Computed values

H2MnO2, two-dimensional (2D) nanosheet, +1% biaxial strain in its plane by MACE-MPA-0 (machine-learned potential) -> E(ε) − E(0) 1.098 meV/atom, average in-plane stress (tensile positive) 0.868 N/m
NbW3CN3 (Cm), +3% biaxial strain in the (001) plane, other dimensions held by MACE-MPA-0 (machine-learned potential) -> E(ε) − E(0) 44.12 meV/atom, average in-plane stress (σ_xx + σ_yy)/2 (tensile > 0) 20.84 GPa
MgSiPAs (R3m) by PET-MAD-S 1.6 (machine-learned potential) -> min. optical phonon freq. at Γ (imag. as negative) 63.48 1/cm
SnGeTi4O12 (C2) by DFT (PBEsol) (remark: doubtful) -> direction-averaged hole mass m_h (harmonic mean) 3.111 m0